1. rhombohedral Sc₂S₂Se (R3̄m): rVV10 me* 0.87 m0
2. rhombohedral LiAgTa₂Se₆ (R3): mTASK me* 0.51 m0
3. orthorhombic BeZnS₂ (Pmn2₁): SG4 me* 0.39 m0
4. monoclinic Li₂LaAlTe₄ (P2/m): r²SCAN+D3(BJ) me* 0.58 m0
5. Al3P2As (I-4m2): PBEsol (remark: doubtful) me* 0.32 m0
6. Sr2Al3Ga5S14 (P1): r²SCAN+rVV10 me* 0.40 m0
7. trigonal AlAsSnSe (P3m1): mTASK me* 0.54 m0
8. Na6OTe2 (P-3m1): PBEsol me* 0.18 m0
9. tetragonal ZnHfN₂ (I4̄2d): r2SCAN me* 0.61 m0
10. SrMg5As4 (P-3m1): PBEsol me* 0.37 m0
11. rhombohedral K₂SnTeO₆ (R3): TASK me* 0.67 m0
12. tetragonal YGaO₂S (P4mm): vdW-DF3-opt2 me* 0.24 m0
13. monoclinic Ga₂S₅ (C2/m): rMGGAC me* 0.41 m0
14. cubic LiTiRuBi (F4̄3m): LDA me* 0.94 m0
15. monoclinic Cu₂Ga₂SSe₃ (C2): HSE06 me* 0.14 m0
16. orthorhombic BaSrSnO₄ (Cmcm): r2SCAN me* 0.38 m0
17. monoclinic Cd₂Si₂P₃As (C2): r2SCAN me* 0.34 m0
18. Na2InSbI3Br3 (P1): PBEsol (remark: doubtful) me* 0.56 m0
19. monoclinic NaAsS₂ (Pm): WC me* 0.24 m0
20. triclinic Au₂ZnSnS₃Se (P1): PBEsol me* 0.32 m0
21. trigonal TiP₂O₆F₂ (P3̄m1): r²SCAN+D3(BJ) (remark: doubtful) me* 1.48 m0
22. rhombohedral Li₃TaS₃Te (R3m): HSE06 (remark: doubtful) me* 1.31 m0
23. monoclinic Rb₅NaC₂O₆F₂ (Pm): HSE06 me* 0.60 m0
24. monoclinic CaN₆ (P2₁/m): PBEsol me* 1.33 m0